Calculated properties

We ran DFT-r2SCAN on monoclinic Ca₂Cu₂Ge [C2/c] and found that its colour CIELAB (L*) is 80, its colour CIELAB (a*) is 0.00, its colour CIELAB (b*) is 5 and its colour CIELAB (C*) is 5. When Sr2Cu4GaSn3 [P-4m2] is calculated with DFT-r2SCAN, the permittivity at 633 nm (ε1) is -8.6 and the permittivity at 633 nm (ε2) is 10. When trigonal Zn₂PdF₆ [P3̄1m] is calculated with DFT-r2SCAN, the gap slope with pressure is 4.3 meV/GPa, the calculated gap slope with log volume is -0.42 eV, the calculated least direct gap slope with log volume is -0.44 eV, the log moment slope with log volume is -0.01 and the hydrostatic bulk modulus is 96.1 GPa. We ran DFT-r2SCAN on tetragonal Ni₉SbAs₂ [P4/mmm] and found that its states at Fermi level with spin-orbit coupling is 0.84 per eV per atom.